Computed values

When amorphous Si0.39Mg0.36Al0.2Y0.05O1.51 is calculated with a learned potential, the mass density is 2.808 g/cm3, the number density (ρ_N) is 79.09 atoms/nm³ and the mean coordination of the cations is 4.479. When a-As41Ge27Te32 is calculated with r2SCAN with HSE06's shift (remark: a learned potential made the glass), the refractive index n at λ = 1550 nm is 4.347. When a-Si0.4Al0.3Y0.3O1.7 is calculated with r2SCAN with HSE06's shift (remark: a learned potential made the glass), the calculated Tauc bandgap E_g is 6.41 eV and the refractive index n at λ = 633 nm is 1.712. When amorphous Ge5Te52S43 is calculated with r2SCAN with HSE06's shift (remark: a learned potential made the glass), the refractive index n at λ = 1550 nm is 3.904. We ran r2SCAN+rVV10 on amorphous Ge13S50Se37 (remark: a learned potential made the glass) and found that its mass density is 3.147 g/cm3, its Young's modulus E is 11.6 GPa, its mean coordination number is 2.26, its mean bond length ⟨d⟩ is 2.239 Å and its formation energy is -0.0370 eV per atom. When amorphous Ge19Sb8S73 is calculated with r2SCAN+D3 (remark: a learned potential made the glass), the formation energy is -0.197 eV per atom. When a-Ge49S27Se24 is calculated with r2SCAN+rVV10 (remark: a learned potential made the glass), the mass density is 4.162 g/cm3, the Young's modulus E is 32.6 GPa, the mean coordination number is 2.94, the mean bond length ⟨d⟩ is 2.404 Å and the formation energy is -0.150 eV per atom. When a-B–N–H (47 at.% B, 47 at.% N and 6 at.% H, density 2.280 g/cm³) is calculated with r²SCAN (remark: a learned potential made the glass), the static dielectric constant ε_0 is 5.93. We ran r2SCAN+D3 on a-As29S60Sb11 (remark: a learned potential made the glass) and found that its formation energy is -0.107 eV per atom. When a-As0.5Te0.3Se0.2 is calculated with r2SCAN+rVV10 (remark: a learned potential made the glass), the mass density is 5.048 g/cm3, the Young's modulus E is 18.7 GPa, the mean coordination number is 2.53, the mean bond length ⟨d⟩ is 2.554 Å and the formation energy is 0.0704 eV per atom. We ran r2SCAN+rVV10 on a-Ta0.5Bi0.36Ti0.14O2.07 (remark: a learned potential made the glass) and found that its mass density is 7.578 g/cm3, its Young's modulus E is 74.0 GPa, its average cation coordination is 5.60, its mean bond length ⟨d⟩ is 2.085 Å and its formation energy is -2.58 eV per atom. When a-Ge16Se24Te60 is calculated with r2SCAN+rVV10 (remark: a learned potential made the glass), the mass density is 5.110 g/cm3, the Young's modulus E is 16.9 GPa, the mean coordination number is 2.39, the mean bond length ⟨d⟩ is 2.613 Å and the formation energy is 0.00495 eV per atom. When a-La0.65Si0.35O1.675 is calculated with r²SCAN (remark: a learned potential made the glass), the formation energy is -3.472 eV per atom. We ran HSE on a-Ta0.37Si0.35La0.28OxNy (N/(N+O) = 0.16) (remark: a learned potential made the glass) and found that its calculated band gap E_g including band-tail states is 4.15 eV. We ran r2SCAN+D3 on a-S0.6As0.4 (remark: a learned potential made the glass) and found that its formation energy is -0.0598 eV per atom. When a-Si0.52La0.4Ge0.08O1.8 is calculated with r2SCAN+rVV10 (remark: a learned potential made the glass), the mass density is 4.265 g/cm3, the Young's modulus E is 75.9 GPa, the average cation coordination is 5.31, the mean bond length ⟨d⟩ is 2.125 Å and the formation energy is -3.21 eV per atom.